Simulation summary

dissociative electron attachment to gas-phase CrO2Br2 yielding CrOBr2⁻ + O; ωB97M-V//ωB97X-D3(BJ) (remark: not checked against measurements; unsure, as CCSD(T) disagrees; the double hybrid and the other functionals disagree); thermochemical threshold E_th(0 K): 0.23 eV
Si36N22C28H54 model of a-SiCN:H at 39 at% H, reaction Si-N + HF → Si-F + H-N of one molecule with one Si-N bond, at one 1.76 Å bond picked for a low transition state, with the attacked Si bonded to 1 H, 1 N and 2 C, and the leaving N to 3 Si at angles of 106° and 117° to the bond, at the transition state; r²SCAN+rVV10 (remark: the glass is a bond-switching model; the highest of 2 saddles); r(Si_attacked–N_leaving): 1.87 Å; internuclear distance r between the attacked silicon and the fluorine of the attacking molecule: 2.50 Å; distance d(F–H) between the molecule's F and the H being transferred: 1.84 Å; leaving N–transferred H separation: 1.05 Å
amorphous In-Zn oxide (In:Zn = 1:3), O atom (bonded to 3 In and 1 Zn; 3.20 Å from the defect) at interstitial H (charge +1; as a hydroxyl; nearest metals Zn at 2.3 Å, Zn at 2.3 Å, Zn at 2.5 Å, Zn at 2.5 Å and In at 2.6 Å); r²SCAN (remark: such values missed their lab check; a learned potential made the glass); ¹⁷O C_Q: -1.71 MHz; asymmetry parameter of the nuclear quadrupole interaction: 0.30
bixbyite yttrium(III) oxide, H_i, charge -1, C3 symmetry, local vibrational mode: the 2nd highest of 2; r²SCAN; fraction of the mode's kinetic energy localized on the defect's H atom: 0.95; angle of the mode eigenvector to a ⟨111⟩ axis at the defect's hydrogen atom: 1 °
the reaction CCCCC* → CCCC* + C* on Si-terminated NiSi2(111); harmonic transition-state theory on optB88-vdW//rev-vdW-DF2 (remark: the same calculation in rev-vdW-DF2 missed its lab check on barriers; the surface itself rearranges); log10 of the forward rate constant in s⁻¹ at 200 °C: -6.0; log10 of the forward rate constant in s⁻¹ at 300 °C: -2.8; log10 of the forward rate constant in s⁻¹ at 400 °C: -0.6; log10 of the site-normalized backward rate constant in s⁻¹ at unit coverages, 300 °C: 7.7
amorphous Ga-Zn oxide (Ga:Zn = 2:1), O atom (bonded to 2 Ga and 2 Zn; 3.77 Å from the defect) at interstitial H (charge +1; as a hydroxyl; nearest metals Ga at 2.4 Å, Zn at 2.5 Å, Zn at 2.5 Å, Ga at 2.7 Å and Ga at 2.8 Å); HSE06 on r²SCAN geometries (remark: such values missed their lab check; a learned potential made the glass; the sign means little, as η is near 1); ¹⁷O C_Q: -2.50 MHz
gas-phase reaction Hf2I8 → 2 HfI4; optB88-vdW//PBE0-D3(BJ) (remark: not checked against measurements); enthalpy of dissociation at 298 K: 14.7 kJ/mol
gas-phase reaction TiI4 + HF → TiFI3 + HI; ωB97M(2)//PBE0-D3(BJ) (remark: not checked against measurements); enthalpy of reaction at 298 K: -7.8 kJ/mol